compound; space group; system; observed; functional; remark; result
tetragonal MoTi3Zr2C6; P4/mmm; -; -; PBEsol; -; "average DOS within approximately ±0.4 eV of the Fermi level 0.329 states/eV per atom; modulus of rigidity (Hill average) 182.4 GPa; isotropic Young's modulus in the Voigt–Reuss–Hill (VRH) scheme 444.4 GPa; single-crystal elastic constant C11 488.3 GPa; single-crystal elastic constant C12 180.7 GPa; single-crystal elastic constant C13 116.2 GPa"
rhombohedral lanthanum orthoferrite; R-3c; -1% [0001] uniaxial strain; unstrained LaFeO3 (orthorhombic perovskite, Pnma): saturation moment per atom 0.0088 μB (single crystal, in a saturating field, weak ferromagnetic moment of canted antiferromagnet); optB86b-vdW; -; net magnetic moment μ 0.67 μB per atom
trigonal ordered Hf0.5Zr0.5S2; P-3m1; (0001)-plane biaxial strain: +1.5%; -; PBEsol on HSE06 bands + spin-orbit coupling; -; "isotropically averaged electron mobility μe at 300 K 14.15 cm2/V·s; average electron mobility μe parallel to the strain plane at 300 K 20.50 cm2/V·s; out-of-plane electron mobility at 300 K under in-plane strain 1.463 cm2/V·s; hole mobility μh at 300 K (averaged over directions) 21.97 cm2/V·s; mean mobility of holes parallel to the strained plane at 300 K 9.294 cm2/V·s; hole drift mobility perpendicular to the plane of strain (T = 300 K) 47.31 cm2/V·s"
tetragonal MnTa5; P4/mmm; -; -; PBEsol; without LO-TO splitting; top zone-centre optical mode 243 cm^-1
trigonal Zn2MgO3; P3m1; under 10 GPa pressure; -; r²SCAN; -; volume change -5.930 %
MgHg2Zn5Te8; P3m1; -; -; PET-OMAD-S+D3(BJ) (machine-learned potential); -; "single-crystal elastic constant C44 14.47 GPa; νH 0.345; longitudinal acoustic velocity (polycrystalline average) 3.361 km/s; speed of sound (shear waves, polycrystal) 1.633 km/s; θD from elastic constants 177.6 K"
cubic InRh3; Pm-3m; constrained to the Pt3In lattice; -; PBEsol; without LO-TO splitting; top zone-centre optical mode 186 cm^-1
orthorhombic cobalt phosphosulfide; Pmn21; +2% [100] uniaxial strain; -; r²SCAN; -; calculated minimum vertical band gap 1.239 eV